Ga3BN2P2 (P3m1, no. 156); PBEsol; density of states within about 0.2 eV of the Fermi energy: 0.117 states/eV per atom
CaMnAsH (P4/nmm), at 5 GPa; PBEsol+SOC; density of states within about 0.2 eV of the Fermi energy: 0.346 states/eV per atom; largest on-site spin moment: 1.736 μ_B; largest orbital moment magnitude on any atom: 0.028 μ_B
CoPtNi4 (C2/m); PBEsol; density of states within about 0.2 eV of the Fermi energy: 1.225 states/eV per atom; spin polarization P close to the Fermi level: -71.97 %; largest on-site spin moment: 1.783 μ_B
LaPtSnSi (Cmcm, no. 63), on the lattice of LaPtGeSi; PBEsol; density of states within about 0.2 eV of the Fermi energy: 0.357 states/eV per atom
CoVO4 (Cmmm, no. 65), -2% biaxial strain in the (100) plane; r2SCAN; density of states within about 0.2 eV of the Fermi energy: 0.352 states/eV per atom; strain energy per atom: 16.17 meV atom⁻¹; mean biaxial stress (tension positive): -14.48 GPa
MnCo2InN (P4/mmm, no. 123); r2SCAN; density of states within about 0.2 eV of the Fermi energy: 0.455 states/eV per atom; spin polarization P close to the Fermi level: -54.30 %; largest on-site spin moment: 3.331 μ_B
Pd4InSn2Sb (Pmm2, no. 25), on the lattice of Ni4InSn2Sb; r2SCAN; density of states within about 0.2 eV of the Fermi energy: 0.333 states/eV per atom; G_Hill: 39.09 GPa; isotropic Young's modulus in the Voigt–Reuss–Hill (VRH) scheme: 111.2 GPa; Poisson's ratio (Voigt–Reuss–Hill average): 0.422; polycrystalline P-wave velocity: 5.031 km/s; transverse acoustic velocity v_T in polycrystalline form: 1.843 km/s
TiCr2 (Fd-3m, no. 227), +1.2% uniaxial strain along [111]; PBEsol (remark: doubtful: the k-mesh, or the interpolation on it, may be too coarse); density of states within about 0.2 eV of the Fermi energy: 0.550 states/eV per atom
ZrTa4Mo (Amm2, no. 38), -1.5% biaxial strain in the (010) plane; WC; density of states within about 0.2 eV of the Fermi energy: 1.346 states/eV per atom
Pb2Sn2MgS5 (R3m, no. 160), at 8 GPa; LDA; density of states within about 0.2 eV of the Fermi energy: 0.047 states/eV per atom
Co4InSn2Sb (I4/mmm, no. 139); GAM; density of states within about 0.2 eV of the Fermi energy: 0.835 states/eV per atom
SrCaMg2Ag4 (Pmm2, no. 25), +2.4% biaxial strain in the (010) plane; r²SCAN+rVV10; density of states within about 0.2 eV of the Fermi energy: 0.439 states/eV per atom
AgPtCuAl5 (P4mm, no. 99), -1.5% uniaxial strain along [001]; HSE06; density of states within about 0.2 eV of the Fermi energy: 0.239 states/eV per atom
ZrRu3N4 (Cmmm, no. 65), at 6 GPa; optB86b-vdW; density of states within about 0.2 eV of the Fermi energy: 0.940 states/eV per atom
Ru2Co4Ag (R3m, no. 160), on the lattice of Ru2Co4Cu; optPBE-vdW; density of states within about 0.2 eV of the Fermi energy: 1.294 states/eV per atom; spin polarization P close to the Fermi level: -21.56 %; largest on-site spin moment: 1.543 μ_B
ZrAu8 (I4/mmm, no. 139); r2SCAN; density of states within about 0.2 eV of the Fermi energy: 0.492 states/eV per atom
PdAlSn (R3m), on the lattice of PdInSn; PBEsol; density of states within about 0.2 eV of the Fermi energy: 0.464 states/eV per atom; Fermi velocity averaged over the Fermi surface: 6.686 10⁵ m/s
Mn4CuC2As (P-6m2, no. 187); HSE06; density of states within about 0.2 eV of the Fermi energy: 0.382 states/eV per atom; spin polarization P close to the Fermi level: -0.56 %; largest on-site spin moment: 3.517 μ_B
Ca2TaO3 (Immm), at 4 GPa; mBEEF; density of states within about 0.2 eV of the Fermi energy: 0.399 states/eV per atom
OsReO6, 2D form, +0.8% biaxial strain in its plane; PBEsol; density of states within about 0.2 eV of the Fermi energy: 0.417 states/eV per atom; spin polarization P close to the Fermi level: 9.43 %; largest on-site spin moment: 0.549 μ_B; mean in-plane 2D stress (positive = tensile): 2.769 N/m
MnWC2 (P6_3/mmc, no. 194); MGGAC (remark: doubtful: a missing or small moment may come from starting with too little spin, or none); density of states within about 0.2 eV of the Fermi energy: 0.417 states/eV per atom
Sn3S4Te2 (P3m1, no. 156), +1% biaxial strain in the (0001) plane; LDA; density of states within about 0.2 eV of the Fermi energy: 0.252 states/eV per atom
AuSO4 (I-4, no. 82); revTPSS (remark: doubtful: a missing or small moment may come from starting with too little spin, or none); density of states within about 0.2 eV of the Fermi energy: 0.679 states/eV per atom
rock salt NpTe; PBEsol; density of states within about 0.2 eV of the Fermi energy: 4.193 states/eV per atom; Fermi velocity averaged over the Fermi surface: 0.856 10⁵ m/s; spin polarization P close to the Fermi level: 89.75 %; largest on-site spin moment: 3.896 μ_B
FeNbF6 (Fm-3m, no. 225), at 3 GPa; r2SCAN (remark: doubtful: the run may have ended in a false, metastable or unconverged electronic or spin state); density of states within about 0.2 eV of the Fermi energy: 0.564 states/eV per atom; spin polarization P close to the Fermi level: -100 %
Nb4GaC2P (P-6m2, no. 187), at 4.5 GPa; r2SCAN; density of states within about 0.2 eV of the Fermi energy: 0.352 states/eV per atom
TiRh5 (Cmmm, no. 65); LAK; density of states within about 0.2 eV of the Fermi energy: 0.969 states/eV per atom
MnCo3Pt2Ni2 (P-4m2, no. 115), at 4 GPa; MS-B86bl; density of states within about 0.2 eV of the Fermi energy: 0.525 states/eV per atom; spin polarization P close to the Fermi level: -34.11 %; largest on-site spin moment: 3.622 μ_B
TaNi4Al5 (P4/mmm, no. 123), +1.5% biaxial strain in the (001) plane, other dimensions held; PBEsol; density of states within about 0.2 eV of the Fermi energy: 0.413 states/eV per atom; strain energy per atom: 6.115 meV atom⁻¹; mean biaxial stress (tension positive): 5.309 GPa
Al2NAs (R-3m, no. 166); PBEsol; density of states within about 0.2 eV of the Fermi energy: 0.316 states/eV per atom
Rh4Ga3Ge (R3, no. 146), on the lattice of Co4Ga3Ge; r2SCAN; density of states within about 0.2 eV of the Fermi energy: 0.446 states/eV per atom
VZnCd2Al3 (C2/m, no. 12); HSE12; density of states within about 0.2 eV of the Fermi energy: 0.239 states/eV per atom